Computed values

With r²SCAN+rVV10, we obtain for AgMgGaTe<sub>3</sub> in Cm, monoclinic a ΔE<sub>hull</sub> of 31 meV atom⁻¹, an atomisation energy per atom of 3.10 eV per atom, a ρ of 5.17 g/cm3 and a formation energy with SOC of -0.505 eV per atom.
With r²SCAN+rVV10, we obtain for HgO2 in C2/m a ΔE<sub>hull</sub> of 320 meV atom⁻¹, an atomisation energy per atom of 2.15 eV per atom, a ρ of 9.05 g/cm3 and a formation energy with SOC of 0.003 eV per atom.